We ran optB88-vdW//rev-vdW-DF2 on adsorbed NH3 on the (111) surface of molybdenum (periodic surface cell of 1.2 square nanometres) (remark: at best metastable in rev-vdW-DF2) and found that its mean adsorption energy per adsorbate at 10.0 per nm² (negative values mean binding) is -0.56 eV.
When an adlayer of C6H6 on Al-terminated Al3Ti(110) (1.4 nm² cell) is calculated with rev-vdW-DF2 (remark: not checked against measurements), the mean adsorption energy per adsorbate at 0.7 per nm² (negative values mean binding) is -0.51 eV, the mean adsorption energy per adsorbate at 1.4 per nm² (negative values mean binding) is -0.51 eV and the mean adsorption energy per adsorbate at 2.1 per nm² (negative values mean binding) is -0.50 eV.
When an adlayer of CH3 on Ir(111) (1.03 nm² cell) is calculated with optB88-vdW//rev-vdW-DF2 (remark: a forced packing, past saturation), the mean adsorption energy per adsorbate at 11.6 per nm² (negative values mean binding) is -1.48 eV.
When CH3-covered N/Ti-terminated TiN(100) (periodic surface cell of 1.07 square nanometres) is calculated with RPBE//rev-vdW-DF2 (remark: not checked against measurements), the mean adsorption energy per adsorbate at 0.9 per nm² (negative values mean binding) is -1.46 eV, the mean adsorption energy per adsorbate at 2.8 per nm² (negative values mean binding) is -1.42 eV, the mean adsorption energy per adsorbate at 5.6 per nm² (negative values mean binding) is -1.31 eV, the mean adsorption energy per adsorbate at 6.5 per nm² (negative values mean binding) is -1.23 eV, the mean adsorption energy per adsorbate at 7.5 per nm² (negative values mean binding) is -1.13 eV and the mean adsorption energy per adsorbate at 8.4 per nm² (negative values mean binding) is -1.00 eV.
We ran rev-vdW-DF2 on adsorbed AlCl on the (211) surface of rhodium (periodic surface cell of 1.07 square nanometres) (remark: not checked against measurements) and found that its mean adsorption energy per adsorbate at 13.1 per nm² (negative values mean binding) is -3.16 eV.
We ran rev-vdW-DF2 on the Ni/Si-terminated NiSi(010) surface with an adsorbed NO layer (lattice constants b < a < c) (periodic surface cell of 1.16 square nanometres) (remark: not checked against measurements) and found that its mean adsorption energy per adsorbate at 0.9 per nm² (negative values mean binding) is -2.61 eV, its mean adsorption energy per adsorbate at 3.5 per nm² (negative values mean binding) is -2.65 eV, its mean adsorption energy per adsorbate at 4.3 per nm² (negative values mean binding) is -2.50 eV, its mean adsorption energy per adsorbate at 5.2 per nm² (negative values mean binding) is -2.36 eV and its mean adsorption energy per adsorbate at 6.9 per nm² (negative values mean binding) is -2.14 eV.
We ran RPBE//rev-vdW-DF2 on CH3-covered Ni-terminated δ-Ni2Si(100), indexed with b < a < c (periodic surface cell of 1.05 square nanometres) (remark: not checked against measurements; the surface itself rearranges) and found that its mean adsorption energy per adsorbate at 11.5 per nm² (negative values mean binding) is -0.79 eV.
When NO-covered Al/Co-terminated CoAl(110) (periodic surface cell of 0.91 square nanometres) is calculated with r²SCAN+rVV10//rev-vdW-DF2 (remark: not checked against measurements; lies above a mixture of thinner and denser layers in rev-vdW-DF2; the energy of spin polarization is rev-vdW-DF2's; the slab's lower magnetic state isn't used), the mean adsorption energy per adsorbate at 11.0 per nm² (negative values mean binding) is -2.16 eV.